First-principles data

| formula | space group | system | functional | conduction band minimum below the vacuum level [eV] |
|---|---|---|---|---|
| InAl2Sb3 (indium aluminum antimonide) | #5 | (100) face, 20.0 Å film | PBEsol+D3 | 3.86 |
| TiHf2S6 (titanium hafnium sulfide) | #162 | sheet, 2 layers | r2SCAN meta-GGA | 5.51 |
| ZrI2 | - | neutral Zr vacancy in a sheet, 36-atom cell | DFT (PBEsol) | 3.98 |
| perovskite YVO3 | #62 | (100) face, 11.2 Å film | r2SCAN meta-GGA | 3.28 |
| BiInSe3 | Pnma | (010) surface, 4.1 Å film | DFT (PBEsol) | 4.46 |
| hexagonal YH3O3 | P63/m | (0001) surface, 8.7 Å film | r2SCAN meta-GGA | 1.13 |
| AuTlS2 | P4/mbm | (100) surface, 14.8 Å film | vdW-DF-cx | 5.00 |
| Ba2SnTe3 (barium tin telluride) | #164 | (11-20) face, 11.9 Å film | HSE06 hybrid DFT | 2.55 |
| MgAgCl3 | P-31m | (10-10) surface, 5.7 Å film | DFT-LDA | 4.08 |
| Rb2NaRhF6 (rubidium sodium rhodium fluoride) | #225 | (110) face, 9.0 Å film | r2SCAN+D3(BJ) | 3.49 |
| BaAuBiSe3 (barium gold bismuth selenide) | #11 | (001) face, 9.1 Å film | DFT (PBEsol) | 3.92 |
| At | Cmce | sheet, 1 layer | rVV10 | 5.17 |
| InTeS | P21/c | (010) surface, 10.4 Å film | MS-B86bl | 4.36 |
| Cd2ZnTe3 (cadmium zinc telluride) | #5 | (100) face, 6.7 Å film | r2SCAN meta-GGA | 3.52 |
| Na2CuF4 (sodium copper fluoride) | #14 | (010) face, 4.6 Å film | DFT-LDA | 4.83 |
| KCdAs (potassium cadmium arsenide) | #129 | (100) face, 6.8 Å film | TASK | 1.72 |
| La3NOS2 | #12 | (100) face, 7.8 Å film | DFT (PBEsol) | 2.36 |
| AlGeTe3 | #162 | sheet, 1 layer | vdW-DF-cx | 4.04 |
| vacancy-ordered double perovskite potassium hexachlorotitanate | - | (111) face, 16.9 Å film | r2SCAN meta-GGA | 4.64 |
| RbNbS3 (rubidium niobium sulfide) | #36 | (110) face, 12.2 Å film | r2SCAN meta-GGA | 4.26 |
| Na4CdAs2 (sodium cadmium arsenide) | #166 | (11-20) face, 10.2 Å film | HSE06 hybrid DFT | 2.87 |
| Pb4SnS5 | I4/m | (110) surface, 13.1 Å film | HISS | 3.02 |
| In5P4Sb | #8 | (010) face, 6.4 Å film | DFT (PBEsol) | 4.63 |
| ThRhSb (thorium rhodium antimonide) | #216 | (110) face, 11.7 Å film | r2SCAN+SOC | 3.30 |